Simulation summary

According to optB88-vdW//rev-vdW-DF2, the reaction SiH3Cl* → SiH3* + Cl* on Si-terminated MnP-type RhSi(011) (axes b < a < c) precovered with 12.6 Si per nm² (1.58 nm² cell) (remark: the same calculation in rev-vdW-DF2 missed its lab check on clean surfaces' barriers; the search may have missed a lower arrangement of the layer; it binds differently on the clean surface; the clean surface's value is doubtful) has an E_TS(covered) − E_TS(clean), both relative to the gas phase of 0.65 eV. According to rev-vdW-DF2, the reaction HI* → H* + I* on Ru(0001) precovered with 1.9 (Cp) per nm² (supercell area of 1.59 nm²) (remark: this method missed its lab check on clean surfaces' barriers; the clean surface's value is doubtful; the clean surface's cell may differ in width) has an E_TS(covered) − E_TS(clean), both relative to the gas phase of 0.27 eV.